Computed values

According to PBEsol, the VPdNi(110) surface (space group #44) (thickness t = 8.6 Å) has an electronic density of states near the Fermi level (within about 0.2 eV) of 1.246 states/eV per atom. According to r2SCAN+SOC, the ThPd(001) surface (space group #62) (thickness t = 8.7 Å) (remark: doubtful) has an electronic density of states near the Fermi level (within about 0.2 eV) of 1.042 states/eV per atom. According to PBEsol, the Co2NiSi6(101) surface (space group #139) (thickness t = 11.1 Å) has an electronic density of states near the Fermi level (within about 0.2 eV) of 0.383 states/eV per atom. According to PBEsol, the RhPt(11-20) surface (space group #166) (thickness t = 8.2 Å) has an electronic density of states near the Fermi level (within about 0.2 eV) of 1.800 states/eV per atom. According to PBE, the ordered Ga0.4Al0.6(010) surface (space group #12) (thickness t = 8.8 Å) (remark: doubtful) has an electronic density of states near the Fermi level (within about 0.2 eV) of 0.528 states/eV per atom. According to PBE, the MoN(10-10) surface (space group #194) (thickness t = 12.4 Å) has an electronic density of states near the Fermi level (within about 0.2 eV) of 0.532 states/eV per atom. At the PBEsol level, the ordered NbW0.5Mo0.5(010) surface (space group #65) (thickness t = 4.5 Å) shows an electronic density of states near the Fermi level (within about 0.2 eV) of 1.077 states/eV per atom. According to PBEsol, the (110) surface of rock-salt TiN (space group Fm-3m) (10.4 Å film) has an electronic density of states near the Fermi level (within about 0.2 eV) of 0.450 states/eV per atom.